GGA-PBEsol predicts that MoSi2(001) surface (space group Pnma, orthorhombic) (8.4 Å thick film) has a work function Φ of 3.85 eV. In the lab, MoSi2 (I4/mmm) shows a work function of 4.5 eV. r²SCAN+SOC gives Se_Sn^{×} in a sheet of Sn2TaSe6 (supercell size: 27 atoms) a work function Φ of 5.23 eV. r²SCAN+rVV10+SOC gives AlHf2Si2(100) surface (space group Immm, orthorhombic) (5.7 Å thick film) a work function Φ of 4.45 eV. GGA-PBEsol gives the (100) surface of La2Rh2In (space group P4/mbm) (7.6 Å film) (remark: doubtful) a work function Φ of 2.39 eV. v2-sregTM predicts that NiRuSi(100) surface (space group Pnma, orthorhombic) (8.2 Å thick film) has a work function Φ of 4.37 eV. HSE gives MoTa2HfC4(010) surface (space group C2/m, monoclinic) (7.9 Å thick film) a work function Φ of 3.69 eV. HSE predicts that Co2B(100) surface (space group I4/mcm, tetragonal) (4.9 Å thick film) (remark: doubtful) has a work function Φ of 3.57 eV. GGA-PBEsol predicts that the (010) surface of SrCuMnSe3 (space group P21/m) (5.9 Å film) has a work function Φ of 3.88 eV. GGA-PBEsol gives the (001) surface of LaSn (space group Cmcm) (11.0 Å film) a work function Φ of 3.25 eV. HSE predicts that Ni5ZrSc4(110) surface (space group P4/mmm, tetragonal) (6.6 Å thick film) has a work function Φ of 3.53 eV. r²SCAN predicts that the (10-10) surface of Sc3RhCu2 (space group P-3m1) (3.9 Å film) has a work function Φ of 3.07 eV. r²SCAN predicts that Sc3Se2S2(110) surface (space group C2/m, monoclinic) (7.0 Å thick film) has a work function Φ of 3.98 eV. r²SCAN+SOC gives Sb substituting for Bi in a sheet of Pd5BiSe2 (1 in 4) a work function Φ of 4.94 eV. GGA-PBEsol gives a slab model of the (001) surface of Rh3Ti2 (roughly 8 angstroms thick) a work function Φ of 4.49 eV. HSE predicts that Sn2InMg7(100) surface (space group I4/mmm, tetragonal) (4.8 Å thick film) has a work function Φ of 3.65 eV. vdW-DF3-opt1 gives AlCoLa(100) surface (space group Pbcm, orthorhombic) (11.1 Å thick film) a work function Φ of 2.52 eV. optPBE-vdW gives the (100) surface of SrMgGe (space group Pnma) (3.9 Å film) (remark: doubtful) a work function Φ of 3.21 eV. optB86b-vdW gives Ag2PdY3(110) surface (space group P4/mmm, tetragonal) (5.0 Å thick film) a work function Φ of 3.30 eV. GGA-PBEsol predicts that CuAuPtTi(100) surface (space group I-4m2, tetragonal) (5.8 Å thick film) has a work function Φ of 4.96 eV. HSE predicts that Al3Au3La(010) surface (space group Pmmn, orthorhombic) (10.6 Å thick film) has a work function Φ of 4.12 eV. HSE predicts that Ag3AuLa3(100) surface (space group Imm2, orthorhombic) (5.6 Å thick film) has a work function Φ of 3.22 eV. HSE12 gives the (10-10) surface of Hf2GaN (space group P63/mmc) (13.8 Å film) a work function Φ of 4.00 eV. r²SCAN+SOC gives LaN2(110) surface (space group Fm-3m, cubic) (4.1 Å thick film) (remark: doubtful: the cells may differ in a second way, such as a distortion that only some of them made, so their differences needn't come from the stated change) a work function Φ of 2.97 eV. HSE gives a (110) film of MgPtIn (about 11 Å thick, with Ga for the outermost In) a work function Φ of 3.82 eV.